Q: What does r2SCAN on r2SCAN+rVV10 geometries give for a surface Cu atom (bonded to 9 Cu, and to Cl of the adsorbate; level with the adsorbate-free surface's top heavy atom; one of 3 alike) beside reacted WO2Cl2 (split into ClO2W (on Cu) and Cl (on Cu)) on pristine copper (111) substrate (coverage 1.14 per nm²) (remark: other products may be lower)?
A: The Bader charge of Cu (ground state) is 0.15 e, the Bader charge of Cu (with the core hole, counting its charge) is 0.65 e and the range of the initial-state Cu 2p3/2 shifts over the like atoms (highest less lowest) is 0.07 eV.

Task: estimate the r²SCAN result for Cu on Ga's site next to O on As's site in zinc-blende GaAs in F-43m (charge -1, atom: Cu with 3 As at 2.30 Å, part of the defect).
Answer: Bader charge of Cu (ground state) 0.18 e